MnCu5Sn2 in P4/mmm by r2SCAN -> abs(m_spin) on Mn (SOC) 3.81 Bohr magnetons, total ms (with SOC) 3.70 μB per formula unit
CuNiMnTe3 in P21/m by r2SCAN+rVV10 -> abs(m_spin) on Ni (SOC) 0.48 Bohr magnetons, abs(m_spin) on Mn (SOC) 3.85 Bohr magnetons, total ms (with SOC) 2.94 μB per formula unit
ZrTi5Sn3 in P63/mcm by r2SCAN -> abs(m_spin) on Zr (SOC) 0.18 Bohr magnetons
Ta4MnGe in P4/mcc by r2SCAN -> abs(m_spin) on Mn (SOC) 1.96 Bohr magnetons
Ce3Ru2Au2Si4 in Immm by r2SCAN -> abs(m_spin) on Ce (SOC) 0.89 Bohr magnetons
Li2Tl2PuSe4 in C2/m by r2SCAN+rVV10 -> abs(m_spin) on Pu (SOC) 3.99 Bohr magnetons
ordered VI1.5Br1.5 in Pm by r2SCAN+U+rVV10 -> abs(m_spin) on V (SOC) 1.85 Bohr magnetons
Ti2TaVC4 in P2/m by r2SCAN -> abs(m_spin) on V (SOC) 0.29 Bohr magnetons, total ms (with SOC) 0.37 μB per formula unit